According to rVV10+U+SOC, BaInAlGe2 (space group P3m1) has a N(E) within ~0.2 eV of EF of 0.134 states/eV per atom.
At the PBEsol level, Ni₆SiSb (space group P4/mmm) shows a N(E) within ~0.2 eV of EF of 0.537 states/eV per atom, a VRH shear modulus G of 91.29 GPa, a polycrystalline Young's modulus (Hill) of 239.6 GPa, a C11 of 312.8 GPa, a C12 of 163.3 GPa and a C13 of 164.5 GPa.